DFT results

At the r2SCAN + Landauer transport level, the D513 Ni2Al3(11-20) / 7.4 O atoms per nm² / D513 Ni2Al3(11-20) junction (listed from the bottom up, close-packed rows parallel) (remark: this method missed its lab check on sharp joins of pure metals; an idealized interface; a lower structure may exist) shows a specific resistance of 2.95 fΩ m², a mean electron reflection probability of 62.5 % and a Landauer conductance per area of 0.2118 ×10¹⁵ S/m².

At the PBEsol + Landauer transport level, Al_Ni at the 35.4° Σ27 (1 -4 1)/(-11 -4 5) asymmetric GB in NiAl (CsCl structure) (lowest arrangement found, 7.66 antisite atoms per nm²) (remark: the same calculation in r2SCAN missed its lab check on pure metals' clean boundaries; may depend on the cell's size) shows a specific resistance of 1.16 fΩ m², a mean electron reflection probability (incident from the (1 -4 1) grain) of 53.6 %, a mean electron reflection probability (incident from the (-11 -4 5) grain) of 54.7 % and a Landauer conductance per area of 0.4674 ×10¹⁵ S/m².